Computed values

| Crystal | Symmetry | Case | Functional | Electronic density of states near the Fermi level (within about 0.4 eV) [states/eV per atom] | Degree of spin polarisation around EF [%] | Total magnetization of the cell [μ_B] | Maximum local spin moment [μ_B] |
|---|---|---|---|---|---|---|---|
| VTa₄NbC₆ | P3m1 | Mn replacing vanadium, on 1 of 4 sublattice sites | AM05 | 0.391 | 7.59 | 2.707 | 2.172 |